- CsTlTiF$_6$ (space group P3m1), -3% [11-20] uniaxial strain: GGA-PBEsol (remark: doubtful) harmonic average of the effective mass of holes over crystal directions 2.545 m_e
- TiW$_2$ (space group Cmmm), (001) plane strained biaxially by +0.75%: MACE-MPA-0 (machine-learned potential) E(ε) − E(0) 2.056 meV/atom, mean in-plane stress (negative in compression) 2.686 GPa
- In2PAs (space group Pm): SevenNet-l3i5 (machine-learned potential) (remark: without LO-TO splitting) maximum zone-center phonon frequency (no LO-TO splitting) 318 cm-1
- rutile-type SiO$_2$: LDA total-energy difference E − E_C2221 -26.36 meV/atom
- GeSi$_9$ (space group Cm): r²SCAN CBM effective mass 0.26 m_e
- B$_4$NAsSb$_2$ (space group R3m): r²SCAN electronic density of states near the Fermi level (within about 0.2 eV) 0.082 states/eV per atom
- RuCo$_2$NiSi$_8$ (space group Cm), +0.75% [010]/[001] shear strain: GGA-PBE electronic density of states near the Fermi level (within about 0.4 eV) 0.364 states/eV per atom, E(ε) − E(0) 0.153 meV/atom, shear stress component 0.473 GPa
- Cd$_8$Se$_3$Te$_5$ (space group Pm), -1.2% [010] uniaxial strain: MACE-MPA-0+D3(BJ) (machine-learned potential) E(ε) − E(0) 0.504 meV/atom, σ$_{uniaxial}$ (tensile > 0) -0.411 GPa
- Ga2InB3N6 (space group P3m1): PET-OMat-S (machine-learned potential) mean atomic volume 9 Å³/atom
- AuBSe2 (space group P3m1): rSCAN electronic density of states near the Fermi level (within about 0.2 eV) 0.263 states/eV per atom
- PdNiGe$_2$ (space group P2$_1$/m), -2.25% [010] uniaxial strain: GGA-PBEsol cell parameter a 5.572 Å, b 3.430 Å, cell parameter along the c axis 6.055 Å, mass density 8.909 g/cm^3, average nearest-neighbor distance 2.388 Å, shortest Pd–X distance (X in the first shell) 2.490 Å
- Ga$_5$BAsSb$_5$ (space group Pmm2): PET-OMat-S (machine-learned potential) mean atomic volume 27 Å³/atom